r²SCAN+rVV10 predicts that the band of the W-C stretch of C bonded to three Mo, O and W (one mode per cell) at the reacting site after the step W(CO)6 → W(CO)5* + CO* on uncovered (110) face of molybdenum (1.1 nm² supercell) (remark: not checked against measurements; the product may have lower forms) has an infrared intensity (per cell, field normal to the surface) of 0.2 km/mol. r2SCAN predicts that Li on Ga's site next to Si on Ga's site in β-Ga2O3 (space group C2/m) (in its lowest form at each charge) (remark: its two charges lie on unlike sites or axes; not checked against measurements) has a transition level above valence band (0/-1) of 0.62 eV, a pressure coefficient of the transition level's height above the valence band (0/-1) of 11 meV/GPa and a pressure coefficient of the transition level's depth below the conduction band (0/-1) of 34 meV/GPa. ωB97M-V//r²SCAN+rVV10 predicts that TaCl5 on hydroxylated monoclinic HfO2(001) with 7.6 bridging OH per nm² (0.95 intact molecules per nm²) (remark: not checked against measurements) has an adsorption energy (negative if bound) of -2.57 eV. HISS predicts that Sb on Si's site next to interstitial F in diamond cubic Si (space group Fd-3m) (net spin 0 μB at charge +2 and 1 μB at charge +1) (remark: one charge is never the lowest (negative U); the pair isn't bound at some charges) has a mass-weighted displacement ΔQ between the charge states (+2/+1) of 1.89 amu^½ Å and a largest displacement of an atom between the charge states (+2/+1) of 0.26 Å. PBEsol predicts that the band of the O-H stretch of hydrogen-bonded OH bonded to two Zn (the lower in wavenumber of 2 such; one mode per cell) at the reacting site after the step O-MoO2Cl* + H2O → O-MoO2(OH)* + HCl (earlier: MoO2Cl2 binds at O-H and loses Cl as HCl) on amorphous InGaZnO4 with 6.9 OH per nm² (1.2 nm² cell) (remark: such values missed their lab check in r2SCAN+rVV10; one small patch, and a learned potential made the glass; the product may have lower forms) has a harmonic wavenumber of 3231 cm-1. HSE06-D3(BJ)//r²SCAN+rVV10 gives the reaction O-H* + InMe2(dmp) → O-InMe(dmp)* + CH4 (first ligand exchange; dmp = 3-dimethylaminopropyl) on bixbyite In2O3(111) ALD starting surface with 3.4 bridging hydroxyls (OH) per nm² (surface cell area 1.78 nm²) (remark: r2SCAN+rVV10 missed its lab check on barriers; a higher saddle may lie on the way) an activation barrier (from the adsorbed state) of 0.87 eV, a transition-state energy (relative to the separated reactants) of -0.72 eV, a reverse barrier (from the adsorbed products) of 1.18 eV and an overall barrier (largest rise from any state to a later one, desorption included) of 0.87 eV. r²SCAN-D4//ωB97X-D3(BJ) gives the bimolecular gas-phase exchange HfH2Cl2 + AlH3 → HfH3Cl + AlH2Cl (remark: not checked against measurements) a reaction enthalpy at 298 K of 57.8 kJ/mol. r²SCAN+rVV10 predicts that a C atom (in a molecule with no bond to the surface; bonded to 3 H and N; one of 6 alike) of intact adsorbed ZrCp(NMe2)3 on TMS-functionalized α-cristobalite SiO2(101) with 2.4 O-TMS and 2.4 OH per nm² (adsorbate coverage of 0.61 per nm²) (remark: one of several forms of this termination) has a shortest bond length C-H of 1.09 Å, a longest bond length C-H of 1.10 Å, a bond length C-N of 1.45 Å and a height above the adsorbate-free surface's top heavy atom of 3.6 Å. ωB97X-D3(BJ) predicts that the vapor-phase conversion of IrCl(CO)2 into Ir(C2H5)ClI(CO)2 via CH3CH2I oxidative addition has a Hirshfeld charge on the Ir in the first reactant of 0.11 e, a C-I distance (reacting bond in the second reactant) of 2.13 Å, a C-I Mayer bond order (reacting bond in the second reactant) of 1.03 and a Hirshfeld charge on the C at the reaction site in the second reactant of -0.08 e. PBEsol on HSE06 geometries gives F on O's site next to Ga on Hf's site in HfZrO4 (space group Pc) (polar orthorhombic phase, Hf and Zr in alternate (001) planes, charge +1, spin 1/2, on the O site with 2 Hf and 1 Zr at a mean 2.11 Å, about C1 symmetry, nucleus: Zr with 7 O at 2.02 to 2.37 Å, 2.37 Å from the atom with the most spin) (remark: a lower, rearranged state exists) a quadrupole coupling eQVzz/h of ⁹¹Zr of -39.3 MHz and a net spin on the atom (in its Voronoi cell) of -0.009 electrons. r²SCAN+rVV10 predicts that a rearranged form of fluorinated α-Al2O3(1-102), with terminal F and bridging F, after replacing 1.6 O per nm² by 2 F each (surface unit cell of 1.22 nm²) (remark: a rebuilt layer, which a real surface needn't reach; from a provisional projection) has a mean ICOHP of the intact back bonds to F, O before the modification (surface Al bonded to 1 F of the added atoms) of -5.13 eV and a mean ICOHP of the intact back bonds to F, O after the modification (surface Al bonded to 1 F of the added atoms) of -4.92 eV. r²SCAN+rVV10 gives a Cl atom (bonded to Si, and to Ru of the surface) of intact adsorbed SiMeCl3 on Ru(0001), with a quarter layer of O in hcp hollows (2×2) (coverage 0.99 per nm²) (remark: at best metastable, as a reacted form is lower) a bond length Cl-Si of 2.10 Å, a bond length Cl-Ru (to the surface) of 2.60 Å and a height above the adsorbate-free surface's top heavy atom of 1.4 Å. HSE06 gives Cl on O's site next to N on O's site in monoclinic ZrO2 (space group P21/c) (charge +1, spin 1/2, on the O site with 3 Zr at a mean 2.09 Å and the O site with 3 Zr at a mean 2.09 Å, about C1 symmetry, nucleus: N with 3 Zr at 2.16 to 2.23 Å, part of the defect and with the most spin) (remark: this charge is never the stable one) an isotropic ¹⁴N hyperfine coupling a of 18.0 MHz, an axial ¹⁴N hyperfine coupling b (A∥ = a + 2b) of 36.5 MHz, a quadrupole coupling eQVzz/h of ¹⁴N of 6.18 MHz, a field-gradient asymmetry η of 0.03, a net spin on the atom (in its Voronoi cell) of 0.860 electrons and a net s spin on the atom (in its PAW sphere) of 0.017 electrons. LAK on r²SCAN geometries predicts that an O atom (neighbours Ga at 1.86 Å (which has 4 O), Ga at 1.91 Å (4 O), Ga at 2.03 Å (4 O); 1.69 Å from the defect) at an O vacancy (charge +2; the missing O was bonded to 3 Ga; nearest metals Ga at 2.2 Å, Ga at 2.3 Å, Ga at 2.3 Å, Ga at 3.4 Å and In at 3.4 Å) in amorphous In-Ga oxide (In:Ga = 1:5) (remark: such values missed their lab check; a learned potential made the glass) has a quadrupole coupling C_Q of ¹⁷O of 5.29 MHz and a field-gradient asymmetry η of 0.28. r²SCAN on HSE06 geometries predicts that the vacancy-Be pair (V(N)–Be(Al)) in wurtzite aluminum nitride (space group P63mc) (charge +1, spin 1/2, about Cs symmetry, nucleus: Al with 3 N at 1.82 to 1.83 Å, 3.45 Å from the atom with the most spin) (remark: the isotropic part lacks core polarization) has an isotropic ²⁷Al hyperfine coupling a of 15.3 MHz and an axial ²⁷Al hyperfine coupling b (A∥ = a + 2b) of 7.56 MHz. rev-vdW-DF2 gives an ordered monolayer of the phosphonic acid C6H6F9O3P (R-PO(OH)2 → RPO3H* + ½ H2, R = 1H,1H,2H,2H-perfluorohexyl) on bare RuAl(110) (remark: not checked against measurements; r2SCAN+rVV10's magnetism here may be an artefact; a small difference, which magnifies errors) a reaction energy per added molecule (on going from 2.28 to 2.66 per nm², negative if favourable) of -1.5 eV and a reaction energy per added molecule (on going from 2.66 to 3.19 per nm², negative if favourable) of -2.9 eV. r2SCAN gives an O atom (bonded to 2 In and 2 Zn; 3.49 Å from the defect) at an O vacancy with one H 2.9 Å away (charge -1; as H on metal; the missing O was bonded to 1 Ga and 3 Zn; the metals nearest to the vacant site are Zn at 1.7 Å, Ga at 1.7 Å, Zn at 1.7 Å, Zn at 2.6 Å and Zn at 2.9 Å) in amorphous phase of In-Ga-Zn-O with 1:3:6 cation stoichiometry (remark: such values missed their lab check; a learned potential made the glass; metals trap two of the electrons, and in HSE06 such forms are almost never as stable as charge +1) a quadrupole coupling C_Q of ¹⁷O of -2.00 MHz and a field-gradient asymmetry η of 0.12. HSE06 gives an O vacancy near the interface of orthorhombic Hf0.5Zr0.5O2(100) on amorphous Al2O3 (1.3 Å into the amorphous Al2O3 from interface 1, total charge 0, reaction: the O vacancy + H2 → 2 H on its cations) (remark: one path at one site in one model; the reactants have a lower arrangement; not checked against measurements) an energy of the initial state relative to the neutral site alone and H2 in the gas of 1.52 eV. HSE06 ΔSCF gives an O atom (bonded to 2 Si at 1.62 to 1.64 Å with an angle of 140°; 4.1 Å from the defect's centre; 0.6 Å into the amorphous SiO2 from the interface) at a Si vacancy with added H (charge -1; 3.0 Å into the Si from the interface) in a stack of SiO2 on Si(001) (model 3) (remark: atoms' shifts narrowly missed their lab check; one small model of the interface; atoms move off their sites) a core-level O 1s binding-energy shift (relative to the same atom without the defect) of -0.40 eV. DD-PBE0 on r²SCAN geometries gives an additional molybdenum atom in the amorphous Y2Si2O7 matrix (charge state +4, EF at midgap, averaged over the lowest-energy site of each cell) (remark: not checked against measurements; a learned potential made the glass) a solution energy (against a free Mo atom) of -3.31 eV. r2SCAN predicts that CaCuSn (space group Imm2) (geometry optimized at the r²SCAN level, axis convention a < c < b) has a mean Fermi velocity of 5.50 ×10⁵ m/s. PBEsol on HSE06 geometries predicts that the Mg-Al pair (Mg(Ga)–Al(Ga)) in α-gallium nitride (charge 0, spin 1/2, about C1 symmetry, nucleus: Ga with 4 N at 1.91 to 1.96 Å, 1.91 Å from the atom with the most spin, the lower in isotropic coupling's size of 2 such) (remark: may not be the lowest state of this charge; not fully relaxed; the cell is far too small for this state; not a gapped ground state in this method; the isotropic part lacks core polarization) has an isotropic ⁶⁹Ga hyperfine coupling a of -16.1 MHz and an axial ⁶⁹Ga hyperfine coupling b (A∥ = a + 2b) of 0.92 MHz. r²SCAN+rVV10 predicts that initially bare m-WO3(001) after substitution of 0.9 O/nm² by 2 Br per O removed (surface unit cell of 1.08 nm²) has a mean Bader charge (added Br bonded to 1 W) of -0.42 e and a mean Br-W bond length (added Br bonded to 1 W) of 2.489 Å. HSE06 on r²SCAN+rVV10 geometries predicts that layered hexagonal (held flat) AlN with Mg on 8.33% of the cation sites and Si on 8.33% of the cation sites (clamped to the wurtzite phase's (0001) plane at -1% biaxial strain, one quasi-random Al40Mg4Si4N48 cell) (remark: not checked against measurements) has an energy relative to the wurtzite film of 495.3 meV per formula unit.